BiAlO3 (space group R3m), -1.2% biaxial strain parallel to (0001) | DFT (PBEsol) | V/N: 11 Å^3/atom
ordered Sn0.5Ge0.25Si0.25 (space group Pmm2) | DFT (PBE) | bulk modulus K: 48 GPa
ilmenite-type zinc metastannate (space group R-3), +1.5% biaxial strain parallel to (0001) | DFT (PBEsol) | lowest Γ-point phonon frequency excluding acoustic modes (imaginary reported as negative): 107.4 cm^-1
HfW2N3 (space group I4/mmm) | MACE-MPA-0 (machine-learned potential) | Voigt–Reuss–Hill shear modulus: 92.34 GPa | polycrystalline Young's modulus (Hill): 253.6 GPa | C11: 500.2 GPa | C12: 310.1 GPa | C13: 217.5 GPa | C33: 515.1 GPa
AuInO2 (space group R-3m), on the lattice of AgInO2 | DFT-LDA | lowest Γ-point phonon frequency excluding acoustic modes (imaginary reported as negative): 91.43 cm^-1
Ga3ScAl2N6 (space group P31m), +1% biaxial strain parallel to (0001) | hybrid DFT (HSE06) | calculated E_g^dir: 3.870 eV
MnBi2Se2Te2 (space group R3m), +2% biaxial strain in the (0001) plane | DFT (PBE) | largest local spin magnetic moment μ_spin: 4.258 μ_B
W2MoSi6 (space group C222), -1.2% biaxial strain parallel to (010) | PET-OMat-S (machine-learned potential) | ΔE vs. the undeformed cell: 5.782 meV/atom | average in-plane normal stress (+ tensile, − compressive): -5.718 GPa
TaMoSe4 (space group P-3m1) | PBE+D3(BJ) | density of states within about 0.4 eV of the Fermi energy: 0.352 states/eV per atom
ordered GeS0.5Se0.5 (space group Pmn2_1) | DFT (r2SCAN) (remark: doubtful: it includes the strain energy of another functional's geometry) | enthalpy of formation: -0.2 eV per atom
HfTi3O8 (space group Immm) | hybrid DFT (HSE06) | calculated E_g^dir: 3.542 eV
GaScO3 (space group Cm) | r2SCAN+D3(BJ) | V/N: 12 Å^3/atom
Zn4VN4 (space group P-43m) | hybrid DFT (HSE06) | calculated bandgap: 0.0 eV
NbWMo2S8 (space group Cm), +2.4% strain along the [010] axis, no transverse cell relaxation | DFT-LDA (remark: doubtful: the average over energy may be far from the value at the Fermi level itself, and can even change the other way) | density of states within about 0.4 eV of the Fermi energy: 0.229 states/eV per atom
Pb2GeSe3 (space group P3m1), P3m1 order with 33% unlike pairs | revPBE (remark: doubtful: the gap is so narrow that the bands may be crossed or inverted) | calculated bandgap: 0.1 eV
hcp Ag (space group P63/mmc), -2% biaxial strain in the (0001) plane | EAM (force field) | ΔE vs. the undeformed cell: 9.288 meV/atom | average in-plane normal stress (+ tensile, − compressive): -4.592 GPa
AuNiPdSn (space group P3m1), -2.4% biaxial strain parallel to (11-20) | PET-MAD-S 1.6 (machine-learned potential) | V/N: 18 Å^3/atom
cubic perovskite SrNbO3 (space group Pm-3m), +0.8% uniaxial strain parallel to [111] | DFT (PBEsol) | ΔE vs. the undeformed cell: 0.368 meV/atom | σ (uniaxial, tension positive): 1.267 GPa
HfZrSnSe6 (space group P3m1) | HSE06@PBE | calculated E_g^dir: 1.722 eV
HfSnSe4 (space group P-3m1) | PBE+D3(BJ) | bulk modulus K: 35 GPa
beta-LiAl (space group Fd-3m), at 2.5 GPa | rSCAN | density of states within about 0.2 eV of the Fermi energy: 0.134 states/eV per atom
ordered Cd0.625Zn0.375Se (space group Cm) | MACE-MPA-0+D3(BJ) (machine-learned potential) | Voigt–Reuss–Hill shear modulus: 15.25 GPa | polycrystalline Young's modulus (Hill): 41.57 GPa | ν_H: 0.363 | longitudinal sound speed in the polycrystalline material: 3.602 km s⁻¹ | polycrystalline shear wave velocity: 1.671 km s⁻¹ | Debye temperature (elastic): 188.2 K
AlBNP (space group P-6m2) | PBE0 | calculated E_g^dir: 1.913 eV
ordered Ba0.5Sr0.5NbO3 (space group Fm-3m) | DFT-LDA | unit-cell edge length a: 8.029 Å | ρ: 6.504 g/cm^3 | average nearest-neighbor distance: 2.173 Å | d_min(Nb–first shell): 2.007 Å | maximum first-shell bond length around niobium: 2.007 Å